{"compound": "V₂FePt₃ intermetallic", "space_group": "Cmmm, no. 65", "method": "DFT-PBEsol", "remark": "not the ground state", "bulk modulus B0 [GPa]": 241}